Simulation summary

formula, space group, method, theoretical VBM–CBM gap [eV]
Cs2SeBr6, P-3m1, G0W0 with spin-orbit coupling, 3.38
Ag6Mg3F10, Cmmm, DFT-r2SCAN, 0.00
HgReCl6, P312, r2SCAN+rVV10, 1.46
Ti2NbFe3C, I41/amd, DFT-r2SCAN, 0.00